Formula	Space group	Method	Calculated E_g [eV]
VNiP2	Pnma	r²SCAN	0.00
zinc zirconium fluoride (Zn2ZrF8)	C2/m	r²SCAN	5.36
zirconium fluoride (ZrF4)	P21/c	GW (G0W0 from r2SCAN)	9.62
platinum tin sulfide (PtSnS4)	C2/m	r2SCAN+rVV10	1.39
potassium iron selenide (KFeSe2)	C2/c	HSE	1.98
K5Li2EuF10	Pnma	HSE	5.10
lithium calcium yttrium fluoride (Li2CaYF8)	I-4	HSE	0.00
cobalt aluminum silicide (Co3AlSi5)	C2/c	HSE	0.00
Li3Sr2PaSe6	C2/m	r2SCAN+rVV10	1.83
Mn-Ni-Ir compound MnNiIr2	I-4m2	r²SCAN	0.00
C12H10Cl2N2S2	P21/c	HSE	3.57
cesium thallium gallium fluoride (Cs2TlGa3F12)	R-3m	HSE	6.16